{"formula": "Ir2BeSi", "sg": "Fm-3m, cubic", "xc": "PBEsol, harmonic", "softest optical mode frequency at q = 0 in GGA-PBEsol (negative if unstable) [1/cm]": 174, "ω_max(Γ) (PBEsol, no NAC) [1/cm]": 375, "lowest cell-doubling zone-boundary phonon frequency from PBEsol (imaginary frequencies given as negative) [1/cm]": 84, "GGA-PBEsol frequency of the leading phonon instability (negative, 0 if absent) [1/cm]": 0, "maximum lattice vibrational frequency at the PBEsol level [1/cm]": 514, "centroid of the PBEsol phonon density of states [1/cm]": 245}